compound, space group, theory, elastic constant (C11) [GPa], elastic constant (C12) [GPa], elastic constant (C13) [GPa], elastic constant (C22) [GPa], elastic constant (C23) [GPa], elastic constant (C33) [GPa]
UV₃O₁₀ (uranium vanadium oxide), #2, r2SCAN+U, 317, 110, 56.1, 315, 56.7, 111